Simulation summary

CdCu4Sn (F-43m, No. 216) | r2SCAN, for its lowest face | surface energy 1.15 J/m² | work function 4.47 eV
HfN8Sc5Ti2 (C2/m, No. 12) | r2SCAN, for its lowest face | surface energy 1.45 J/m² | work function 2.28 eV